crystal, space group, system, theory, calculated E_g [eV], lab value
ilmenite BiNaO3, -, "(11-20) surface, 5.6 Å thick film", HSE06, 2.5, bulk BiNaO3 (R-3): band gap 2.53 eV
NaLiNb2O6, R3, -, PBE0@PBE, 5.8, -
Hg4CdS5, Imm2, "(100) surface, 6.2 Å thick film", r2SCAN, 1.3, -
ZnBi2Se4, R-3m, -, PBE+D3(BJ), 0.2, -
SrPt2, Fd-3m, -, AM05, 0.0, "band gap 0 eV (C15, a metal, no gap)"
AlSc3N4, Pm-3m, -, PBEsol, 0.3, -
Hf3CrN4, P4/mmm, -, HSE06, 0.0, -
Co2Hf3Ge3, Cmcm, -, PBEsol, 0.0, -